With PET-OMat-S (machine-learned potential), we obtain for Mn3Ge (space group P63/mmc) (at 16 GPa) a volume of 11.0 A^3/atom.

Calculations on TaPtSi (space group P-62m) with BLYP yield a volume of 16.2 A^3/atom.

Calculations on cubic perovskite BaMoO3 (space group Pm-3m) with PBEsol+DMFT yield a largest local d moment surviving at long times in the paramagnet of 0.590 μB, a largest equal-time local magnetic moment of any d shell of 1.803 μB and a quasiparticle mass enhancement of 1.599.

With WC, we obtain for Sc2SbS (space group R-3m) an electronic density of states near the Fermi level (within about 0.2 eV) of 0.490 states/eV per atom and a mean carrier speed at the Fermi energy of 4.535 10⁵ m/s.